Calculated properties

## ordered Sb0.5P0.5As2Al2 (Imm2)
mBEEF results
density of states N(E) averaged over approximately E_F ± 0.2 eV: 0.184 states/eV per atom

## BaCoO6Sc (P312)
LDA results
density of states N(E) averaged over approximately E_F ± 0.2 eV: 0.628 states/eV per atom
near-E_F spin polarization: -99.53 %
maximum local spin moment: 1.475 μ_B

## Ba3Al2In4 (C2/m), at 1.5 GPa
r2SCAN results
density of states N(E) averaged over approximately E_F ± 0.2 eV: 0.457 states/eV per atom

## AsNb6Sn2 (P-62m), in the Hf6Sn2As lattice
HSEsol results
density of states N(E) averaged over approximately E_F ± 0.2 eV: 0.663 states/eV per atom

## LaCoZn3 (Pm-3m), at 15 GPa
r2SCAN results
density of states N(E) averaged over approximately E_F ± 0.2 eV: 0.553 states/eV per atom

## Hf3S4SeTe (P3m1), +0.8% biaxial strain in the (0001) plane
rev-vdW-DF2 results
density of states N(E) averaged over approximately E_F ± 0.2 eV: 0.211 states/eV per atom
E(ε) − E(0): 1.315 meV atom⁻¹
avg. in-plane stress (+ = tension): 1.136 GPa

## BaGa6Pd (P4/mmm), biaxial ε_∥ = +1%, (001) plane
LDA results
remark: doubtful
density of states N(E) averaged over approximately E_F ± 0.2 eV: 0.366 states/eV per atom

## ORuZr6 (P-1)
PBEsol results
density of states N(E) averaged over approximately E_F ± 0.2 eV: 0.621 states/eV per atom

## F6PtTa (C2/m), biaxial ε_∥ = -2.4%, (100) plane
LDA results
density of states N(E) averaged over approximately E_F ± 0.2 eV: 0.463 states/eV per atom
E(ε) − E(0): 3.104 meV atom⁻¹
avg. in-plane stress (+ = tension): -1.479 GPa

## CoCu2O3 (Cmmm)
PBEsol results
remark: not the ground state
density of states N(E) averaged over approximately E_F ± 0.2 eV: 0.612 states/eV per atom
maximum local spin moment: 2.518 μ_B

## Ir2LaZr2 (I4/mmm)
PBEsol results
density of states N(E) averaged over approximately E_F ± 0.2 eV: 0.736 states/eV per atom

## CdSnS (P3m1), +2.4% biaxial strain in the (0001) plane, other dimensions held
LDA results
density of states N(E) averaged over approximately E_F ± 0.2 eV: 0.315 states/eV per atom
average v_F: 6.584 10⁵ m/s

## Zr2TiBi (Cmcm), -0.75% uniaxial strain along [001]
WC results
density of states N(E) averaged over approximately E_F ± 0.2 eV: 1.088 states/eV per atom

## AuPd (Pm-3m)
HSE06 results
density of states N(E) averaged over approximately E_F ± 0.2 eV: 0.368 states/eV per atom
average v_F: 6.962 10⁵ m/s

## LuO4W (Cmmm), in the ScWO4 lattice
LDA results
density of states N(E) averaged over approximately E_F ± 0.2 eV: 0.287 states/eV per atom

## CaPb6Sc (P4/mmm)
N12 results
remark: doubtful
density of states N(E) averaged over approximately E_F ± 0.2 eV: 0.634 states/eV per atom